DFT results

Calculations on the Si–W complex (SiHf–WHf) in monoclinic HfO2 (net spin 1 μB at charge +1 and 2 μB at charge 0, in a metastable form at charge +1) with r2SCAN (remark: such values missed their lab check) yield a relaxation energy (charge +1, from the geometry of charge 0) of 0.83 eV, a Huang Rhys factor (charge +1, from the geometry of charge 0) of 16, an effective phonon energy (charge +1, along the +1/0 configuration coordinate) of 41 meV, a relaxation energy (charge 0, from the geometry of charge +1) of 0.85 eV, a Huang Rhys factor (charge 0, from the geometry of charge +1) of 18 and an effective phonon energy (charge 0, along the +1/0 configuration coordinate) of 40 meV.

With HISS, we obtain for a Ta-on-Al substitution (TaAl) in sapphire (Al2O3) (net spin 2 μB at charge 0 and 3 μB at charge -1) (remark: such values missed their lab check) a relaxation energy (charge 0, from the geometry of charge -1) of 1.15 eV, a Huang Rhys factor (charge 0, from the geometry of charge -1) of 14, an effective phonon energy (charge 0, along the 0/-1 configuration coordinate) of 76 meV, a relaxation energy (charge -1, from the geometry of charge 0) of 1.15 eV, a Huang Rhys factor (charge -1, from the geometry of charge 0) of 14 and an effective phonon energy (charge -1, along the 0/-1 configuration coordinate) of 74 meV.

Calculations on the Mg–vacancy complex (MgIn–VIn) in cubic In2O3 (on the In site with 6 O neighbours at a mean 2.18 Å and the In site with 6 O neighbours at a mean 2.19 Å, net spin 3 μB at charge +1 and 2 μB at charge 0) with DD-r2SCAN (remark: the same atoms are lower as another defect; such values missed their lab check) yield a relaxation energy (charge +1, from the geometry of charge 0) of 0.96 eV, a Huang Rhys factor (charge +1, from the geometry of charge 0) of 31, an effective phonon energy (charge +1, along the +1/0 configuration coordinate) of 27 meV, a relaxation energy (charge 0, from the geometry of charge +1) of 1.16 eV, a Huang Rhys factor (charge 0, from the geometry of charge +1) of 34 and an effective phonon energy (charge 0, along the +1/0 configuration coordinate) of 30 meV.

With DD-r2SCAN, we obtain for the S–N complex (S_C–N_i) in 4H-SiC (on the hexagonal site of C, net spin 0 μB at charge +1 and 1 μB at charge 0, in a metastable form at charge 0) (remark: one charge is never the lowest (negative U); from an extrapolated curve; such values missed their lab check) a relaxation energy (charge 0, from the geometry of charge +1) of 0.45 eV and a Huang Rhys factor (charge 0, from the geometry of charge +1) of 8.3.

Calculations on a Mg-on-Zr substitution (MgZr) in baddeleyite (ZrO2) (net spin 0 μB at charge 0 and 1 μB at charge -1) with HSE06 (remark: one charge is never the lowest (negative U); from an extrapolated curve; such values missed their lab check) yield a relaxation energy (charge 0, from the geometry of charge -1) of 2.81 eV and a relaxation energy (charge -1, from the geometry of charge 0) of 4.09 eV.

With r2SCAN, we obtain for a Si-on-Y substitution (SiY) in cubic Y2O3 (Ia-3, cubic) (on the Y site with 6 O neighbours at a mean 2.28 Å, net spin 0 μB at charge +1 and 1 μB at charge 0) (remark: one charge is never the lowest (negative U); such values missed their lab check) a relaxation energy (charge +1, from the geometry of charge 0) of 1.10 eV, a Huang Rhys factor (charge +1, from the geometry of charge 0) of 29, an effective phonon energy (charge +1, along the +1/0 configuration coordinate) of 33 meV and an effective phonon energy (charge 0, along the +1/0 configuration coordinate) of 31 meV.

Calculations on the Al–vacancy complex (AlGa–VGa) in monoclinic InGaZnO4 (P2/m, monoclinic) (with its cations ordered, net spin 1 μB at charge 0 and 0 μB at charge -1) with HSE06 (remark: one charge is never the lowest (negative U); such values missed their lab check) yield a relaxation energy (charge 0, from the geometry of charge -1) of 1.39 eV, a Huang Rhys factor (charge 0, from the geometry of charge -1) of 52, an effective phonon energy (charge 0, along the 0/-1 configuration coordinate) of 24 meV, a relaxation energy (charge -1, from the geometry of charge 0) of 1.58 eV, a Huang Rhys factor (charge -1, from the geometry of charge 0) of 59 and an effective phonon energy (charge -1, along the 0/-1 configuration coordinate) of 24 meV.

Calculations on a Sc-on-Ce substitution (ScCe) in ceria (CeO2) (net spin 3 μB at charge +2 and 2 μB at charge +1) with HISS (remark: the same atoms are lower as another defect; such values missed their lab check) yield a relaxation energy (charge +2, from the geometry of charge +1) of 1.21 eV, a Huang Rhys factor (charge +2, from the geometry of charge +1) of 43, an effective phonon energy (charge +2, along the +2/+1 configuration coordinate) of 25 meV, a relaxation energy (charge +1, from the geometry of charge +2) of 1.26 eV, a Huang Rhys factor (charge +1, from the geometry of charge +2) of 41 and an effective phonon energy (charge +1, along the +2/+1 configuration coordinate) of 28 meV.

Calculations on Rh on Hf's site in HfZrO4 (Pc) (net spin 1 μB at charge -2 and 0 μB at charge -3, in a metastable form at charge -3) with DD-r2SCAN (remark: a lower electronic state was found; such values missed their lab check) yield a relaxation energy (charge -2, from the geometry of charge -3) of 1.35 eV and a relaxation energy (charge -3, from the geometry of charge -2) of 1.38 eV.

With r2SCAN, we obtain for a N-on-O substitution (NO) in zircon-type HfSiO4 (net spin 0 μB at charge +1 and 1 μB at charge 0) (remark: one charge is never the lowest (negative U); the same atoms are lower as another defect; the spin is unsure; a lower electronic state was found; such values missed their lab check) a relaxation energy (charge +1, from the geometry of charge 0) of 1.25 eV and a relaxation energy (charge 0, from the geometry of charge +1) of 4.63 eV.

Calculations on the vacancy–H complex (v_O–H_i) in α-quartz SiO2 (net spin 0 μB at charge +1 and 1 μB at charge 0) with HSE06 (remark: one charge is never the lowest (negative U); from an extrapolated curve; such values missed their lab check) yield a relaxation energy (charge 0, from the geometry of charge +1) of 3.46 eV.

With r2SCAN, we obtain for the Zr–vacancy complex (ZrGa–VO) in β-Ga2O3 (on the Ga site with 6 O neighbours at a mean 2.00 Å and the O site with 3 Ga neighbours at a mean 1.87 Å, net spin 1 μB at charge +2 and 0 μB at charge +1, in a metastable form at charge +2) (remark: one charge is never the lowest (negative U); the pair isn't bound at some charges; from an extrapolated curve; such values missed their lab check) a relaxation energy (charge +2, from the geometry of charge +1) of 1.12 eV and a Huang Rhys factor (charge +2, from the geometry of charge +1) of 41.

With r2SCAN, we obtain for a missing O atom (VO) in MgO (net spin 0 μB at charge +2 and 1 μB at charge +1) (remark: such values missed their lab check) a relaxation energy (charge +2, from the geometry of charge +1) of 1.18 eV, a Huang Rhys factor (charge +2, from the geometry of charge +1) of 18, an effective phonon energy (charge +2, along the +2/+1 configuration coordinate) of 58 meV, a relaxation energy (charge +1, from the geometry of charge +2) of 1.22 eV, a Huang Rhys factor (charge +1, from the geometry of charge +2) of 18 and an effective phonon energy (charge +1, along the +2/+1 configuration coordinate) of 60 meV.

Calculations on the C–Ti complex (CSi–TiSi) in beta-Si3N4 (net spin 1 μB at charge +1 and 0 μB at charge 0, in a metastable form at charge 0) with HSE06 (remark: such values missed their lab check) yield a relaxation energy (charge +1, from the geometry of charge 0) of 0.87 eV, a Huang Rhys factor (charge +1, from the geometry of charge 0) of 13, an effective phonon energy (charge +1, along the +1/0 configuration coordinate) of 57 meV, a relaxation energy (charge 0, from the geometry of charge +1) of 0.95 eV, a Huang Rhys factor (charge 0, from the geometry of charge +1) of 14 and an effective phonon energy (charge 0, along the +1/0 configuration coordinate) of 62 meV.

Calculations on a Rh-on-Ga substitution (RhGa) in CuAu-type InGaAs2 (net spin 1 μB at charge +1 and 2 μB at charge 0) with HSE06 (remark: the spin is unsure; such values missed their lab check) yield a relaxation energy (charge +1, from the geometry of charge 0) of 0.13 eV, a Huang Rhys factor (charge +1, from the geometry of charge 0) of 11, an effective phonon energy (charge +1, along the +1/0 configuration coordinate) of 11 meV, a relaxation energy (charge 0, from the geometry of charge +1) of 0.15 eV, a Huang Rhys factor (charge 0, from the geometry of charge +1) of 11 and an effective phonon energy (charge 0, along the +1/0 configuration coordinate) of 12 meV.

Calculations on a K-on-Ga substitution (KGa) in CuAu-ordered GaAlAs2 (P-4m2, tetragonal) (an ordered alloy) with r2SCAN with HSE06 band edges (remark: unreliable, as a larger cell changes the relaxation energy greatly) yield a relaxation energy (hole capture at charge -2) of 0.26 eV and a mean phonon energy (hole capture at charge -2) of 17 meV.

Calculations on a vacancy of Al next to a vacancy of N in wurtzite AlN (P63mc) (net spin 0 μB at charge 0 and 1 μB at charge -1) with HISS (remark: a lower electronic state was found; such values missed their lab check) yield a relaxation energy (charge 0, from the geometry of charge -1) of 1.42 eV, a Huang Rhys factor (charge 0, from the geometry of charge -1) of 39, an effective phonon energy (charge 0, along the 0/-1 configuration coordinate) of 33 meV, a relaxation energy (charge -1, from the geometry of charge 0) of 1.50 eV, a Huang Rhys factor (charge -1, from the geometry of charge 0) of 37 and an effective phonon energy (charge -1, along the 0/-1 configuration coordinate) of 37 meV.

With HISS, we obtain for the B–vacancy complex (BGa–VN) in GaN (net spin 1 μB at charge +2 and 0 μB at charge +1, in a metastable form at charge +1) (remark: one charge is never the lowest (negative U); such values missed their lab check) a relaxation energy (charge +2, from the geometry of charge +1) of 1.06 eV, a Huang Rhys factor (charge +2, from the geometry of charge +1) of 44, an effective phonon energy (charge +2, along the +2/+1 configuration coordinate) of 22 meV, a relaxation energy (charge +1, from the geometry of charge +2) of 1.12 eV, a Huang Rhys factor (charge +1, from the geometry of charge +2) of 41 and an effective phonon energy (charge +1, along the +2/+1 configuration coordinate) of 25 meV.

Calculations on Fe on Ti's site in rutile TiO2 (P42/mnm) (net spin 4 μB at charge 0 and 5 μB at charge -1) with HSE06 (remark: depends on the cell's size; from an extrapolated curve; such values missed their lab check) yield a relaxation energy (charge 0, from the geometry of charge -1) of 1.08 eV and a Huang Rhys factor (charge 0, from the geometry of charge -1) of 28.

Calculations on the As–Sb complex (AsSi–SbSi) in Si (net spin 0 μB at charge +2 and 1 μB at charge +1) with HISS (remark: the pair isn't bound at some charges; such values missed their lab check) yield a relaxation energy (charge +2, from the geometry of charge +1) of 0.15 eV, a Huang Rhys factor (charge +2, from the geometry of charge +1) of 5.6, an effective phonon energy (charge +2, along the +2/+1 configuration coordinate) of 26 meV, a relaxation energy (charge +1, from the geometry of charge +2) of 0.07 eV, a Huang Rhys factor (charge +1, from the geometry of charge +2) of 3.9 and an effective phonon energy (charge +1, along the +2/+1 configuration coordinate) of 19 meV.

Calculations on a F-on-O substitution (FO) in hexagonal La2O3 (P-3m1, trigonal) (on the O site with 6 La neighbours at a mean 2.73 Å, net spin 0 μB at charge +1 and 1 μB at charge 0) with r2SCAN (remark: such values missed their lab check) yield a relaxation energy (charge +1, from the geometry of charge 0) of 0.85 eV, a Huang Rhys factor (charge +1, from the geometry of charge 0) of 23, an effective phonon energy (charge +1, along the +1/0 configuration coordinate) of 30 meV and an effective phonon energy (charge 0, along the +1/0 configuration coordinate) of 24 meV.

With r2SCAN, we obtain for Cr on Zn's site in wurtzite ZnO (P63mc) (net spin 2 μB at charge +2 and 3 μB at charge +1) (remark: such values missed their lab check) a relaxation energy (charge +2, from the geometry of charge +1) of 1.01 eV, a Huang Rhys factor (charge +2, from the geometry of charge +1) of 24, an effective phonon energy (charge +2, along the +2/+1 configuration coordinate) of 38 meV and an effective phonon energy (charge +1, along the +2/+1 configuration coordinate) of 36 meV.

Calculations on O on As's site next to a vacancy of As in zinc-blende GaAs (F-43m) (net spin 1 μB at charge +1 and 0 μB at charge 0, in a metastable form at charge +1) with r2SCAN (remark: one charge is never the lowest (negative U); from an extrapolated curve; such values missed their lab check) yield a relaxation energy (charge +1, from the geometry of charge 0) of 0.34 eV.

With DD-r2SCAN, we obtain for a Pt-on-Ga substitution (PtGa) in GaP (net spin 0 μB at charge -1 and 1 μB at charge -2) (remark: the spin is unsure; a lower electronic state was found; such values missed their lab check) a relaxation energy (charge -1, from the geometry of charge -2) of 0.29 eV, a Huang Rhys factor (charge -1, from the geometry of charge -2) of 20, an effective phonon energy (charge -1, along the -1/-2 configuration coordinate) of 13 meV, a relaxation energy (charge -2, from the geometry of charge -1) of 0.21 eV, a Huang Rhys factor (charge -2, from the geometry of charge -1) of 18 and an effective phonon energy (charge -2, along the -1/-2 configuration coordinate) of 11 meV.